DFT results

[rev-vdW-DF2] the reaction Al(C2H5)2(dmap)* → Al(C2H5)2* + dmap* on Al-terminated NiAl(100), dmap: 1-dimethylamino-2-propoxide: Al-O distance in the transition state (breaking bond) = 2.75 Å, magnitude of the transition state's imaginary frequency (rigid slab) = 112 cm-1, net Bader charge on the adsorbate in the transition state = -1.65 e, zero-point correction to the forward barrier = -0.03 eV
[rev-vdW-DF2] reaction Al(CH3CH(CH2)CH3)(acac)* → Al(CH3CH(CH2)CH3)* + acac* on Al-terminated Ni2Al3(10-11), acac: acetylacetonate: Al-O distance in the transition state (breaking bond) = 3.26 Å, magnitude of the transition state's imaginary frequency (rigid slab) = 50 cm-1, zero-point correction to the forward barrier = 0.02 eV